Simulation summary

r2SCAN+U run on trigonal AgMnCrCl6 (space group P-31c, trigonal) finished: electron effective mass = 3.70 electron masses
r2SCAN+rVV10 run on Pd2S3 (space group Pmmn) finished: electrons per atom (filled shells, Pd 4d) = 8.9, band centre from the valence band top (filled shells, Pd 4d) = -3.48 eV, electrons per atom (filled shells, S 3p) = 4.3, band centre from the valence band top (filled shells, S 3p) = -4.44 eV
r2SCAN run on monoclinic CsAlH5As3O12 (space group Cc, monoclinic) finished: electron density of states mass = 0.48 m_e, effective density of conduction states at 300 K = 8.4e+18 per cm³, distance to the next conduction band = 0.51 eV, hole mass = 5.4 m_e, hole density of states mass = 10 m_e, effective density of valence states at 300 K = 8e+20 per cm³
r2SCAN run on orthorhombic Rh5Sn3 (space group Pbam, orthorhombic) finished: mean Bader basin volume (Rh) = 16.6 Å³, mean Bader basin volume (Sn) = 14.9 Å³
r2SCAN+U run on monoclinic Sr2CoPtO6 (space group P21/c, monoclinic) finished: quadrupole coupling size (Co) = 147 MHz, highest NQR line (Co) = 31.4 MHz
r2SCAN run on hexagonal V4GaSnC2 (space group P-6m2, hexagonal) finished: magnetic moment = 0.00 μB per atom
r2SCAN run on cubic ScMnCo4 (space group F-43m, cubic) finished: volume = 13.0 Å³ per atom
r2SCAN run on NaEuTiNbO6F (space group Imma) finished: calculated band gap = 0.38 eV
r2SCAN run on tetragonal Ca2CuZn4Si3 (space group P-4m2, tetragonal) finished: elastic constant (C11) = 152 GPa, elastic constant (C12) = 26.1 GPa, elastic constant (C13) = 51.4 GPa, elastic constant (C33) = 158 GPa, elastic constant (C66) = 36.6 GPa
r2SCAN+rVV10 run on YO(NO3) (space group Pcca) finished: field gradient Vzz (Y) = 6.50 ×10²¹ V/m², field gradient's asymmetry (Y) = 0.71, field gradient Vzz (N) = 1.11 ×10²¹ V/m², field gradient's asymmetry (N) = 0.32, quadrupole coupling size (N) = 0.549 MHz, highest NQR line (N) = 0.456 MHz
HSE06 run on orthorhombic BaAg2SnSe4 (space group I222, orthorhombic) finished: calculated least direct gap = 1.12 eV, calculated band gap with spin-orbit coupling = 0.86 eV, calculated least direct gap with spin-orbit coupling = 1.13 eV; vs experiment: band gap = 1.42 eV (orthorhombic)
r2SCAN run on orthorhombic Nb12PtSn3 (space group Pmmm, orthorhombic) finished: elastic constant (C11) = 305 GPa, elastic constant (C12) = 122 GPa, elastic constant (C13) = 111 GPa, elastic constant (C22) = 307 GPa, elastic constant (C23) = 116 GPa, elastic constant (C33) = 312 GPa
r2SCAN run on hexagonal Th6TcIn2 (space group P-62m, hexagonal) finished: plasma frequency = 3.36 eV, rms Fermi velocity = 3.98 ×10⁵ m/s, resistivity times mean free path = 18.7 ×10⁻¹⁶ Ω m², lowest plasma frequency = 2.58 eV, highest plasma frequency = 4.52 eV, resistivity times mean free path along best axis = 11.1 ×10⁻¹⁶ Ω m²
HSE06 run on Ra3TiNb2O9 (space group C2/m) finished: sizes of the largest moments within atomic spheres (Ti) = 0.72 μB
r2SCAN+U run on NiPtTeO6 (space group P42nm) finished: hole mass (in the ab plane) = 7.7 m_e, hole mass (along c) = 4.9 m_e
r2SCAN shifted to the HSE06 gap run on tetragonal YAgS2 (space group P-421m, tetragonal) finished: refractive index at long wavelengths = 2.56, electronic permittivity = 6.56, refractive index at 589 nm = 2.76, birefringence at long wavelengths = 0.090, birefringence at 589 nm = 0.094, onset of direct absorption at 1 per μm = 2.81 eV
r2SCAN+U run on monoclinic AgV2(PO4)(P2O7) (space group C2/c, monoclinic) finished: shear modulus = 50.3 GPa, Young's modulus = 130 GPa, Poisson ratio = 0.30, density = 4.01 g/cm³, hydrostatic bulk modulus = 105 GPa, universal anisotropy index = 0.72
r2SCAN run on Ca2PuHfN4 (space group P2/m) finished: site moments (Pu) = 3.64 μB
r2SCAN run on hexagonal SrRh2Si (space group P63/mmc, hexagonal) finished: electrons per atom (filled shells, Rh 4d) = 8.6, band centre from the Fermi level (filled shells, Rh 4d) = -2.40 eV, electrons per atom (filled shells, Si 3p) = 2.8, band centre from the Fermi level (filled shells, Si 3p) = -3.78 eV
r2SCAN with spin–orbit coupling run on rhombohedral V3Cr2Al2 (space group R-3m, rhombohedral) finished: magnetic anisotropy constant = -0.31 MJ/m³, magnetic anisotropy energy = -0.037 meV per magnetic atom, spin magnetisation = 0.15 T
r2SCAN run on monoclinic Ca3Ag2Au4 (space group C2/m, monoclinic) finished: absorption of a small sphere in water (400 to 700 nm) = 31 μm²/μm³, absorption of a small sphere in water (700 to 1350 nm) = 8.9 μm²/μm³
r2SCAN run on La14YAl (space group P4/mmm) finished: electrons per atom (filled shells, Al 3p) = 2.0, band centre from the Fermi level (filled shells, Al 3p) = -1.32 eV
HSE06 run on rhombohedral CuGaF6 (space group R-3, rhombohedral) finished: calculated band gap = 3.90 eV
r2SCAN run on rhombohedral LaScCu2 (space group R-3m, rhombohedral) finished: mean Bader basin volume (La) = 24.9 Å³, mean Bader basin volume (Sc) = 14.6 Å³, mean Bader basin volume (Cu) = 23.9 Å³